Calculated properties

formula & observed & theory & remark & result \\
\hline
Pm-3m TbMg(100) on F-43m ZnS(100), fit 2 & - & r2SCAN+rVV10 with HSE06 band edges & this method failed a lab check: a barrier's change between two metals on one substrate; 4f levels left out & electron injection barrier 1.05 eV; hole injection barrier 2.35 eV \\
molybdenum diselenide monolayer supported on ruthenium(11-20) & - & r2SCAN+rVV10 with HSE06 band edges & this method failed a lab check: a barrier's change between two contacts, against spectra & electron injection barrier 0.869 eV; hole injection barrier 0.936 eV \\
VNi3(001)/sodium fluoride (100) interface & - & r2SCAN+rVV10 with HSE06 band edges & this method failed a lab check: a barrier's change between two metals on one substrate & electron injection barrier 1.53 eV; hole injection barrier 7.31 eV \\
ScPd3(110)/thorium dioxide (110) interface, lattice match 2 & - & r2SCAN+rVV10 with HSE06 band edges & this method failed a lab check: a barrier's change between two metals on one substrate & electron injection barrier 3.15 eV; hole injection barrier 2.89 eV \\
thulium/zinc sulfide (001) & - & r2SCAN with HSE06 band edges & this method failed a lab check: a barrier's change between two contacts on one III–V crystal; this method failed a lab check: a barrier's change between two nitrides or other such compounds on Si or Ge; 4f levels left out & electron injection barrier 0.932 eV; hole injection barrier 2.43 eV \\
monolayer WSe2 on Tl(0001) & - & r2SCAN+rVV10 with HSE06 band edges & this method failed a lab check: a barrier's change between two contacts, against spectra & electron injection barrier 0.397 eV; hole injection barrier 1.35 eV \\
zircon-type hafnium silicate (101)/tin(100) interface & - & r2SCAN+rVV10 with HSE06 band edges & - & electron injection barrier 3.65 eV \\
BiTi8O7(010)/hexagonal silicon nitride (10-10) interface & - & r2SCAN+rVV10 with HSE06 band edges & this method failed a lab check: a barrier's change between two metals on one substrate & electron injection barrier 3.26 eV; hole injection barrier 2.53 eV \\
tungsten carbide (10-10)/beryllium oxide (11-20) interface & - & r2SCAN+rVV10 with HSE06 band edges & this method failed a lab check: a barrier's change between two metals on one substrate & electron injection barrier 5.00 eV; hole injection barrier 4.60 eV \\
titanium digermanide/CdZnTe2(001) & - & r2SCAN with HSE06 band edges & this method failed a lab check: a barrier's change between two contacts on one III–V crystal; this method failed a lab check: a barrier's change between two nitrides or other such compounds on Si or Ge & electron injection barrier 0.522 eV; hole injection barrier 0.955 eV \\
aluminum(110)/OsAs2(010) interface, lattice match 3 & - & r2SCAN+rVV10 with HSE06 band edges & this method failed a lab check: a barrier's change between two metals on one substrate & electron injection barrier 0.230 eV; hole injection barrier 1.02 eV \\
matlockite-type lanthanum oxybromide (001)/tin(100) interface & - & r2SCAN+rVV10 with HSE06 band edges & - & electron injection barrier 1.47 eV \\
nickel monosilicide (001)/tungsten disulfide (0001) interface & - & r2SCAN+rVV10 with HSE06 band edges & this method failed a lab check: a barrier's change between two metals on one substrate & electron injection barrier 0.488 eV; hole injection barrier 1.02 eV \\
vanadium nitride (100)/RbErS2(10-14) interface, lattice match 2 & - & r2SCAN+rVV10 with HSE06 band edges & this method failed a lab check: a barrier's change between two metals on one substrate; 4f levels left out & electron injection barrier 0.996 eV; hole injection barrier 2.17 eV \\
molybdenum disilicide/boron arsenide (110) & - & r2SCAN with HSE06 band edges & this method failed a lab check: a barrier's change between two contacts on one III–V crystal; this method failed a lab check: a barrier's change between two nitrides or other such compounds on Si or Ge & electron injection barrier 1.60 eV; hole injection barrier 0.164 eV \\
phosphorene monolayer supported on copper(111) & - & r2SCAN+rVV10 with HSE06 band edges & this method failed a lab check: a barrier's change between two contacts, against spectra & electron injection barrier 0.443 eV; hole injection barrier 1.07 eV \\
amorphous AlYO3/4H-SiC interface & - & r2SCAN with hybrid band edges & a learned potential made the glass; this method failed a lab check: barrier for electrons & conduction band offset (insulator relative to the semiconductor) 0.701 eV \\
holmium monotelluride (100)/zinc orthostannate (001) [spinel (100)] interface & - & r2SCAN+rVV10 with HSE06 band edges & this method failed a lab check: a barrier's change between two metals on one substrate; 4f levels left out & electron injection barrier -0.214 eV; hole injection barrier 3.03 eV \\
Ti2AlC(0001)/lanthanum fluorosulfide (001) interface & - & r2SCAN+rVV10 with HSE06 band edges & this method failed a lab check: a barrier's change between two metals on one substrate & electron injection barrier -0.382 eV; hole injection barrier 2.74 eV \\
Nb3Te(110)/tantalum pentoxide (100) interface & - & r2SCAN+rVV10 with HSE06 band edges & this method failed a lab check: a barrier's change between two metals on one substrate & electron injection barrier 0.312 eV; hole injection barrier 4.37 eV \\
calcium monosilicide/indium phosphide (100) & - & r2SCAN with HSE06 band edges & this method failed a lab check: a barrier's change between two contacts on one III–V crystal; this method failed a lab check: a barrier's change between two nitrides or other such compounds on Si or Ge & electron injection barrier 0.125 eV; hole injection barrier 1.21 eV \\
chromium(110)/cubic lanthanum oxide (110) interface & - & r2SCAN+rVV10 with HSE06 band edges & this method failed a lab check: a barrier's change between two metals on one substrate & electron injection barrier 1.48 eV; hole injection barrier 3.43 eV \\
platinum diselenide (0001)/tin dioxide (100) interface & - & r2SCAN+rVV10 with HSE06 band edges & this method failed a lab check: a barrier's change between two metals on one substrate & electron injection barrier -0.253 eV; hole injection barrier 3.11 eV \\
gallium/silicon(100) & Ga on Si: Schottky barrier for electrons 0.78 eV (single crystal, (111) face, 298 K, cleaved surface, 1 monolayer Ga coverage) & r2SCAN with HSE06 band edges & - & electron injection barrier 0.752 eV; hole injection barrier 0.367 eV \\